Formula	Case	Functional	Remark	Relative change in theoretical tensile strength from the clean GB [%]
C solute occupying an interstice in the Σ3 (111)/[1-10] symmetric tilt GB of bcc Mo	uniaxial tensile strain along the GB normal at 0 K with fixed transverse dimensions, one carbon atom per 0.17 nm² of GB, bicrystal of 30 sites, 4.5 Å wide at its narrowest, 14 Å between GBs	r2SCAN meta-GGA	not checked against measurements; the boundary with C gave way in part first, so it may depend much on the loading steps; too small to tell from the scatter between runs	1.6
substitutional germanium impurity at the Σ5 (210)[001] symmetric tilt grain boundary in face-centered cubic copper	uniaxial tensile strain along the GB normal at 0 K with fixed transverse dimensions, one germanium atom per 0.14 nm² of GB, bicrystal of 30 sites, 3.6 Å wide at its narrowest, 12 Å between GBs	r2SCAN meta-GGA	not checked against measurements	-27.9
Hg substituting for Al at the Σ7 (321)[-111] symmetric tilt grain boundary in fcc Al	uniaxial tensile strain along the GB normal at 0 K with fixed transverse dimensions, one mercury atom per 0.30 nm² of GB, bicrystal of 52 sites, 4.9 Å wide at its narrowest, 14 Å between GBs	RPBE	not checked against measurements; the boundary with Hg gave way in part first, so it may depend much on the loading steps	-35.4